Calculated properties

formula; symmetry; method; formation energy [eV per atom]; experimental value
Na2Te; Fm-3m; DFT (PBE); -0.94; formation enthalpy = -82 kcal/mol (CaF2 type, 298 K)
Fe2Mo3O12; Imm2; r²SCAN+U; -1.76; Fe2Mo3O12 (P21/c): formation enthalpy = -702 kcal/mol (298 K)